Computed values

amorphous Zr2Al2O7 network, reaction Al-O + H2 → Al-H + H-O of one molecule with one Al-O bond, at one 1.81 Å bond selected for low product energy, attacked Al coordinated by 5 O, leaving O by 2 Al and 1 Zr, its other bonds at 104° and 136° to the breaking bond by r2SCAN+rVV10 (remark: a learned potential made the glass) => ΔZPE of the pre-reaction complex (vs. free molecule + bare glass) 0.23 eV
amorphous Ta3N5 network, reaction Ta-N + H2 → Ta-H + H-N of one molecule with one Ta-N bond, one typical bond, r = 2.18 Å, θ(Ta–N–Ta) = 92°/95° to it, nearest neighbors of attacked Ta: 6 N, of leaving N: 3 Ta by r2SCAN+rVV10 (remark: a learned potential made the glass) => ΔZPE of the pre-reaction complex (vs. free molecule + bare glass) 0.20 eV